First-principles data

HSE06 ΔSCF on r2SCAN+rVV10 geometries predicts that a C atom (in C8H26HfN4; bonded to 3 H and N; C-N 1.46 Å) of reacted Hf(NMe2)4 (turned into C8H26HfN4 (with H2 from the slab, on O)) on amorphous Ta2O5 bearing 4.7 OH groups per square nanometer (surface coverage 0.79 nm⁻²) (remark: not checked against measurements; one small patch, and a learned potential made the glass; the surface is metastable, as it has a lower form; other products may be lower) has a C 1s core-level shift (CLS) vs. C bonded to 3 H and N in gas-phase TDMAH, averaged over 8 such atoms of -1.09 eV.
HSE06 ΔSCF on r2SCAN+rVV10 geometries gives a C atom (in C8H13HfO; bonded to 3 C and Hf) of the adsorbed product of the step O-H* + Hf(MeCp)2Me(OMe) → O-Hf(MeCp)Me(OMe)* + MeCpH on hydroxylated monoclinic HfO2(-111), with 2.3 terminal OH and 2.3 bridging OH per nm² (coverage 0.76 per nm²) (remark: not checked against measurements; the product may have lower forms) a core-level C 1s binding-energy shift (relative to C bonded to 3 C and Hf in gaseous Hf(MeCp)2Me(OMe)) of -0.17 eV.
HSE06 ΔSCF on r2SCAN+rVV10 geometries predicts that a C atom (in a molecule with no bond to the surface; bonded to 2 H and 2 C; one of 2 alike) of intact adsorbed BuPO3H2 on amorphous SiO2 bearing 4.1 OH groups per square nanometer (surface coverage 0.69 nm⁻²) (remark: not checked against measurements; one small patch, and a learned potential made the glass; the surface is metastable, as it has a lower form) has a core-level C 1s binding-energy shift (relative to C bonded to 2 H and 2 C in gaseous BuPO3H2, a mean over 2 such atoms) of -0.77 eV.
PBEsol ΔSCF on HSE06 geometries gives a C atom (bonded to 4 Si at 1.84 to 1.91 Å; 3.2 Å from the defect's centre; 1.9 Å into the 4H-SiC from the interface) at a C vacancy (charge -2; 3.7 Å into the 4H-SiC from the interface) in a stack of SiO2 on 4H-SiC(1-100) (remark: atoms' shifts narrowly missed their lab check; one small model of the interface) an EB(C 1s, with defect) − EB(C 1s, same atom without defect) of -1.02 eV, a ΔEB^initial(C 1s) vs. the same atom without the defect of -0.97 eV and a C 1s chemical shift due to final-state effects, relative to the same atom in the defect-free system of -0.05 eV.